Calculated properties

Task: estimate the PBE result for the (010) surface of TiAlAs (Fdd2) (11.1 Å film).
Answer: N(E) within ~0.2 eV of EF 0.698 states/eV per atom

Task: estimate the PBEsol result for the (010) surface of monoclinic ordered PtGe₀.₅Si₀.₅ (P2₁/m, No. 11) (thickness t = 3.6 Å).
Answer: average nearest-neighbor distance 2.423 Å, film thickness measured between the outermost atomic centers 3.002 Å and closest atom–atom distance 2.386 Å